Q: What does r²SCAN give for a neutral Zr vacancy in Zr6Co16Ge7 (space group Fm-3m) (Zr-rich)?
A: The unrelaxed formation energy is 4.49 eV and the change of net moment is 0.0 μB.

Task: estimate the r²SCAN result for a neutral Sn vacancy (V_{Sn}) in Y3SnC (space group Pm-3m) (Sn-rich limit).
Answer: unrelaxed formation energy 4.82 eV

Task: estimate the r²SCAN result for a neutral Ge vacancy (V_{Ge}) in Pt3Ge2 (space group Cmcm) (lattice site 4a (0 0 0), μ_Ge at the Ge-rich limit).
Answer: unrelaxed formation energy 1.51 eV and change of net moment 0.0 μB

Q: What does r²SCAN give for a neutral Cl vacancy (V_{Cl}) in SmMoO4Cl (space group C2/m) (Cl-rich limit)?
A: The unrelaxed formation energy is 3.92 eV and the change of net moment without 4f moments is 0.8 μB.